{"formula": "BaCaNi", "sg": "P21/m", "case": "+2% uniaxial strain along [100], other dimensions held", "xc": "PBEsol+DMFT", "highest long-lived on-site d-electron moment in the paramagnetic (PM) phase [μ_B]": 0.085, "instantaneous d-shell moment (maximum over sites) [μ_B]": 0.886, "QP mass enhancement": 1.149}
{"formula": "VMoNbS6", "sg": "#8", "xc": "MGGAC", "calculated band gap Eg [eV]": 0.00}
{"formula": "Zr3C2", "sg": "#12", "xc": "r2SCAN meta-GGA", "electron-phonon coupling constant λ": 0.281, "mean free path of electrons at 300 K [nm]": 8.348}
{"formula": "GaAlAsBi", "sg": "#160", "xc": "DFT-LDA", "remark": "doubtful: it includes the strain energy of another functional's geometry", "formation energy from the elements [eV atom⁻¹]": -0.13}
{"formula": "In2NAs", "sg": "#156", "case": "biaxially strained by -1.5% in the (10-10) plane", "xc": "DFT-LDA", "density of electronic states g(E) within roughly 0.2 eV on either side of the Fermi level [states/eV per atom]": 0.178, "Fermi-surface average of vF [10⁵ m/s]": 3.744, "energy relative to the unstrained structure [meV/atom]": 3.836, "mean biaxial stress (tension positive) [GPa]": -1.947}
{"formula": "W3Ti", "sg": "#40", "case": "constrained to the W3Mo lattice", "xc": "DFT (PBEsol)", "remark": "doubtful", "density of electronic states g(E) within roughly 0.2 eV on either side of the Fermi level [states/eV per atom]": 0.901}
{"formula": "RbK2H2F", "sg": "#139", "case": "biaxially strained by +1.5% in the (001) plane", "xc": "r2SCAN meta-GGA", "static relative permittivity": 7.4}
{"formula": "GeSi10C", "sg": "#156", "case": "biaxially strained by -1% in the (0001) plane", "xc": "SOGGA", "energy relative to the unstrained structure [meV/atom]": 2.530, "mean biaxial stress (tension positive) [GPa]": -2.180}